* BaLa2O4 (space group No. 227): MACE-MPA-0+D3(BJ) (machine-learned potential) volume per atom 20.6 Å^3/atom
* LuIn2Ga2N5 (space group No. 44): BEEF-vdW volume per atom 14.6 Å^3/atom